First-principles data

formula  space group  system  method  remark  result
Cs2RuCl6  Fm-3m  (110) surface, 10.7 Å film  AM05  doubtful: it includes the strain energy of another functional's geometry  surface formation energy 0.13 J m-2
TaMo3  C2/m  (100) surface, 6.3 Å film  GGA-PBEsol  -  surface formation energy 3.70 J m-2
rhombohedral RhNiSi4  R-3m  -  PET-OMat-S (machine-learned potential)  -  lowest zone-centre optic mode frequency (negative when imaginary) 80.37 cm⁻¹
Heusler MnFe2Al  Fm-3m  Hg substituting for Al, 1 in 8  GGA-PBEsol  not the ground state  electronic density of states near the Fermi level (within about 0.4 eV) 1.059 states/eV per atom; spin polarization near E_F 62.37 %; cell spin magnetic moment 15.66 μ_B; largest atomic spin magnetic moment 2.286 μ_B
trigonal KRuTeO6(11-20)  P312  10.4 Å thin film  GGA-PBEsol  not the ground state  magnetic moment per atom 0.11 μ_B/atom
tetragonal Mo4Cr5(110)  I4/mmm  12.6 Å thin film  MS1  -  E_vac − E_F 4.65 eV
triclinic Pb7SSe2Te4  P1  neutral Pb vacancy defect (VPb) (site 1 of 7), 28-atom supercell, referenced to the pure elements  MACE-MPA-0 (machine-learned potential)  -  formation energy 1.31 eV
hexagonal Mg3Ir2CuIn3  P-62m  -  GGA-PBEsol  -  calculated electronic band gap 0.00 eV
monoclinic ordered Hf0.5Zr0.25Ti0.25Te2  C2/m  2D slab, 1L  PET-OMat-S (machine-learned potential)  doubtful: it includes the strain energy of another functional's geometry  enthalpy of formation -0.81 eV atom⁻¹
Hf2ZnC  P63/mmc  (10-10) surface, 8.4 Å film  PET-MAD-S 1.6 (machine-learned potential)  -  surface formation energy 2.34 J m-2
huntite-type LaFe3B4O12  -  S atom occupying an O lattice site (SO) (site 3 of 3), 8.33% S-doped  PBEsol+DMFT  not the ground state  long-time d-shell moment in the paramagnet (maximum over sites) 4.759 μ_B; highest instantaneous on-site magnetic moment of the d electrons 4.781 μ_B
NbMoSi  P-62m  (10-10) surface, 11.9 Å film  r²SCAN+SOC  -  electronic density of states near the Fermi level (within about 0.2 eV) 0.547 states/eV per atom